With DFT (r2SCAN), we obtain for KNaSmTaO5 (P4/nmm) a K 3p electron count per atom (filled states) of 6.0, an occupied K 3p band centre relative to the VBM of -12.70 eV, a Sm 5d electron count per atom (filled states) of 1.2, an occupied Sm 5d band centre relative to the VBM of -2.68 eV, a Ta 5d electron count per atom (filled states) of 2.5 and an occupied Ta 5d band centre relative to the VBM of -3.36 eV.
Calculations on Sc$_{2}$TeY (Cmcm, No. 63) with r2SCAN+rVV10 yield a Te 5p electron count per atom (filled states) of 4.4 and a centre of gravity of the occupied Te 5p states with respect to the Fermi energy of -4.67 eV.
With DFT (r2SCAN), we obtain for BiCLi$_{2}$O$_{7}$P (P2$_{1}$, No. 4) a Bi 6s electron count per atom (filled states) of 1.9, an occupied Bi 6s band centre relative to the VBM of -8.04 eV, a Bi 6p electron count per atom (filled states) of 1.2, an occupied Bi 6p band centre relative to the VBM of -4.36 eV, a C 2p electron count per atom (filled states) of 1.4 and an occupied C 2p band centre relative to the VBM of -5.70 eV.
With r2SCAN+rVV10, we obtain for Rb3Pr2HoTe6 (C2/m) a Rb 4p electron count per atom (filled states) of 6.0, an occupied Rb 4p band centre relative to the VBM of -11.05 eV, a Pr 5d electron count per atom (filled states) of 1.8, a Ho 5d electron count per atom (filled states) of 1.8, a Te 5s electron count per atom (filled states) of 1.7 and an occupied Te 5s band centre relative to the VBM of -9.91 eV.
With r2SCAN+U, we obtain for CsMnO$_{4}$P (Pna2$_{1}$, No. 33) a Cs 5p electron count per atom (filled states) of 6.0, an occupied Cs 5p band centre relative to the VBM of -7.12 eV, a Mn 3d electron count per atom (filled states) of 5.2, an occupied Mn 3d band centre relative to the VBM of -1.77 eV, a P 3p electron count per atom (filled states) of 1.1 and an occupied P 3p band centre relative to the VBM of -5.54 eV.
Calculations on Ce$_{2}$NiS$_{4}$ (P2$_{1}$/m, No. 11) with DFT (r2SCAN) yield a Ce 5d electron count per atom (filled states) of 1.9, a Ce 4f electron count per atom (filled states) of 1.2, a centre of gravity of the occupied Ce 4f states with respect to the Fermi energy of -0.44 eV, a Ni 3d electron count per atom (filled states) of 8.7, a centre of gravity of the occupied Ni 3d states with respect to the Fermi energy of -1.92 eV and a S 3p electron count per atom (filled states) of 4.5.
Calculations on Heusler MnRh$_{2}$Sn with DFT (r2SCAN) yield a Sn 5p electron count per atom (filled states) of 2.8 and a centre of gravity of the occupied Sn 5p states with respect to the Fermi energy of -4.48 eV.
With DFT (r2SCAN), we obtain for TaV$_{5}$ (P6$_{3}$/mmc, No. 194) a Ta 5d electron count per atom (filled states) of 4.1, a centre of gravity of the occupied Ta 5d states with respect to the Fermi energy of -1.50 eV, a V 3d electron count per atom (filled states) of 4.0 and a centre of gravity of the occupied V 3d states with respect to the Fermi energy of -1.21 eV.
Calculations on SSnTi$_{2}$ (R3m, No. 160) with DFT (r2SCAN) yield a Ti 3d electron count per atom (filled states) of 3.1, a centre of gravity of the occupied Ti 3d states with respect to the Fermi energy of -2.31 eV, a Sn 5s electron count per atom (filled states) of 1.5, a centre of gravity of the occupied Sn 5s states with respect to the Fermi energy of -7.74 eV, a Sn 5p electron count per atom (filled states) of 2.9 and a centre of gravity of the occupied Sn 5p states with respect to the Fermi energy of -2.98 eV.
With DFT (r2SCAN), we obtain for Cl$_{2}$Cs$_{2}$CuF$_{4}$ (I4/mmm, No. 139) a F 2p electron count per atom (filled states) of 5.7 and an occupied F 2p band centre relative to the VBM of -2.60 eV.
Calculations on La4RhTe2Se (P2/m, No. 10) with r2SCAN+rVV10 yield a Te 5s electron count per atom (filled states) of 1.6, a centre of gravity of the occupied Te 5s states with respect to the Fermi energy of -11.79 eV, a Te 5p electron count per atom (filled states) of 4.4, a centre of gravity of the occupied Te 5p states with respect to the Fermi energy of -3.51 eV, a Se 4p electron count per atom (filled states) of 4.5 and a centre of gravity of the occupied Se 4p states with respect to the Fermi energy of -4.23 eV.
With DFT (r2SCAN), we obtain for CaPd2AsP (I4mm) a Pd 4d electron count per atom (filled states) of 9.3, a centre of gravity of the occupied Pd 4d states with respect to the Fermi energy of -3.51 eV, an As 4s electron count per atom (filled states) of 1.7, a centre of gravity of the occupied As 4s states with respect to the Fermi energy of -11.76 eV, an As 4p electron count per atom (filled states) of 3.9 and a centre of gravity of the occupied As 4p states with respect to the Fermi energy of -4.12 eV.
With r2SCAN+rVV10, we obtain for BiLaOTe$_{2}$ (P4/nmm, No. 129) a Te 5p electron count per atom (filled states) of 4.4 and an occupied Te 5p band centre relative to the VBM of -1.75 eV.
Calculations on AtClSe (P1, No. 1) with r2SCAN+rVV10 yield a Se 4p electron count per atom (filled states) of 3.9, an occupied Se 4p band centre relative to the VBM of -3.55 eV, an At 6p electron count per atom (filled states) of 4.8, an occupied At 6p band centre relative to the VBM of -1.82 eV, a Cl 3p electron count per atom (filled states) of 5.3 and an occupied Cl 3p band centre relative to the VBM of -3.06 eV.
With DFT (r2SCAN), we obtain for CaAl3AmO7 (P21) an O 2p electron count per atom (filled states) of 5.2 and an occupied O 2p band centre relative to the VBM of -3.79 eV.
Calculations on C$_{32}$H$_{40}$N$_{2}$S$_{2}$ (P$\bar{1}$, No. 2) with r2SCAN+rVV10 yield a C 2p electron count per atom (filled states) of 2.9, an occupied C 2p band centre relative to the VBM of -5.26 eV, a H 1s electron count per atom (filled states) of 0.7, an occupied H 1s band centre relative to the VBM of -5.64 eV, a N 2p electron count per atom (filled states) of 3.5 and an occupied N 2p band centre relative to the VBM of -3.95 eV.
Calculations on FeRhSbO6 (P-31c) with r2SCAN+U yield a Fe 3d electron count per atom (filled states) of 5.6, a centre of gravity of the occupied Fe 3d states with respect to the Fermi energy of -6.63 eV, a Rh 4d electron count per atom (filled states) of 7.0, a centre of gravity of the occupied Rh 4d states with respect to the Fermi energy of -3.16 eV, a Sb 5s electron count per atom (filled states) of 0.7 and a centre of gravity of the occupied Sb 5s states with respect to the Fermi energy of -8.61 eV.
Calculations on O$_{6}$RhSr$_{3}$Y (R$\bar{3}$c, No. 167) with DFT (r2SCAN) yield an Y 4d electron count per atom (filled states) of 1.3, an occupied Y 4d band centre relative to the VBM of -3.37 eV, a Rh 4d electron count per atom (filled states) of 7.3, an occupied Rh 4d band centre relative to the VBM of -2.38 eV, an O 2p electron count per atom (filled states) of 5.1 and an occupied O 2p band centre relative to the VBM of -2.92 eV.
Calculations on LaMgFeAl2 (P4/mmm) with DFT (r2SCAN) yield an Al 3p electron count per atom (filled states) of 2.3 and a centre of gravity of the occupied Al 3p states with respect to the Fermi energy of -2.45 eV.
With DFT (r2SCAN), we obtain for Al$_{2}$C$_{2}$CrTa$_{3}$ (P3m1, No. 156) a Ta 5d electron count per atom (filled states) of 3.9, a centre of gravity of the occupied Ta 5d states with respect to the Fermi energy of -3.50 eV, a Cr 3d electron count per atom (filled states) of 5.0, a centre of gravity of the occupied Cr 3d states with respect to the Fermi energy of -2.45 eV, an Al 3p electron count per atom (filled states) of 2.2 and a centre of gravity of the occupied Al 3p states with respect to the Fermi energy of -3.40 eV.
With r2SCAN+rVV10, we obtain for Tl3IClF (P21/m) a Tl 6s electron count per atom (filled states) of 1.8, an occupied Tl 6s band centre relative to the VBM of -3.49 eV, a Tl 6p electron count per atom (filled states) of 0.8, an occupied Tl 6p band centre relative to the VBM of -2.99 eV, an I 5p electron count per atom (filled states) of 5.2 and an occupied I 5p band centre relative to the VBM of -1.14 eV.
Calculations on AsHf$_{2}$S$_{2}$ (R$\bar{3}$m, No. 166) with r2SCAN+rVV10 yield a Hf 5d electron count per atom (filled states) of 2.8, an As 4s electron count per atom (filled states) of 1.5, a centre of gravity of the occupied As 4s states with respect to the Fermi energy of -12.44 eV, an As 4p electron count per atom (filled states) of 3.9, a centre of gravity of the occupied As 4p states with respect to the Fermi energy of -4.44 eV and a S 3p electron count per atom (filled states) of 4.5.
With DFT (r2SCAN), we obtain for Sc2AuAl3 (Pmm2) a Sc 3d electron count per atom (filled states) of 1.9, a centre of gravity of the occupied Sc 3d states with respect to the Fermi energy of -1.78 eV, an Au 5d electron count per atom (filled states) of 9.6, a centre of gravity of the occupied Au 5d states with respect to the Fermi energy of -5.33 eV, an Al 3p electron count per atom (filled states) of 2.5 and a centre of gravity of the occupied Al 3p states with respect to the Fermi energy of -2.99 eV.
Calculations on IrO$_{5}$P (C2/c, No. 15) with DFT (r2SCAN) yield an Ir 5d electron count per atom (filled states) of 6.4, a centre of gravity of the occupied Ir 5d states with respect to the Fermi energy of -4.31 eV, a P 3p electron count per atom (filled states) of 1.0, a centre of gravity of the occupied P 3p states with respect to the Fermi energy of -6.42 eV, an O 2p electron count per atom (filled states) of 4.9 and a centre of gravity of the occupied O 2p states with respect to the Fermi energy of -4.32 eV.